{"formula": "Y₈P₃OS₄", "sg": "R3̄m", "xc": "r2SCAN", "(ρλ)_max (worst transport axis) [×10⁻¹⁶ Ω m²]": 24.3}
{"formula": "Hf10RuSb5", "sg": "I422", "xc": "r2SCAN", "(ρλ)_max (worst transport axis) [×10⁻¹⁶ Ω m²]": 59.6}
{"formula": "Ti₃CoPt", "sg": "P2₁/m", "xc": "r2SCAN", "(ρλ)_max (worst transport axis) [×10⁻¹⁶ Ω m²]": 37.9}
{"formula": "Ca₂NbNi₃As₄", "sg": "P4̄m2", "xc": "r2SCAN", "(ρλ)_max (worst transport axis) [×10⁻¹⁶ Ω m²]": 56.1}